PuYCsI6 [P312] by r²SCAN+U => site-projected magnetic moment of Y 0.05 μ_B, site-projected magnetic moment of Pu 5.62 μ_B
V5Ni [Cmmm] by r2SCAN => site-projected magnetic moment of Ni 0.29 μ_B
PuAc3Rb3O8 [R-3m] by r2SCAN => site-projected magnetic moment of Pu 3.59 μ_B
SrCrCuAs2 [I-4m2] by r2SCAN => site-projected magnetic moment of Cr 3.05 μ_B, site-projected magnetic moment of Cu -0.06 μ_B, site-projected magnetic moment of As -0.14 μ_B